First-principles data

BaCu<sub>3</sub>O<sub>4</sub> in Cmmm by LDA+U -> density of states within about 0.4 eV of the Fermi level 0.344 states/eV per atom, largest spin moment on one atom 0.007 μB
CaYCo<sub>2</sub>Ge<sub>2</sub> in C2/m by HSE06 hybrid DFT -> density of states within about 0.4 eV of the Fermi level 0.578 states/eV per atom
TaNb<sub>3</sub>Mn<sub>2</sub> in Fmm2 by PBEsol+SOC -> density of states within about 0.4 eV of the Fermi level 1.302 states/eV per atom, largest spin moment on one atom 0.955 μB, largest orbital moment on one atom, in size 0.028 μB
Ge<sub>2</sub>SnTe<sub>2</sub>S<sub>2</sub> in Cm by r2SCAN meta-GGA -> density of states within about 0.4 eV of the Fermi level 0.311 states/eV per atom, shear modulus (Hill average) 10.41 GPa, Young's modulus (Hill average) 27.86 GPa, highest zone-centre vibration of the computed cell 267.9 cm⁻¹, Poisson's ratio (Hill average) 0.338, longitudinal speed of sound in a polycrystal 2.858 km/s
Y<sub>2</sub>CSe in R-3m by vdW-DF3-opt1 -> density of states within about 0.4 eV of the Fermi level 0.127 states/eV per atom
HfTi<sub>2</sub>Fe<sub>6</sub>Sn<sub>3</sub> in Immm by MVS -> density of states within about 0.4 eV of the Fermi level 0.490 states/eV per atom
Nb4VCrC2N4 in Cm, -3% biaxial strain in the (100) plane by GGA-PBEsol -> density of states within about 0.4 eV of the Fermi level 0.355 states/eV per atom, energy relative to the unstrained cell 42.95 meV/atom, mean in-plane stress, positive in tension -23.90 GPa
NbPt in P4/mmm by r2SCAN+SOC -> density of states within about 0.4 eV of the Fermi level 0.578 states/eV per atom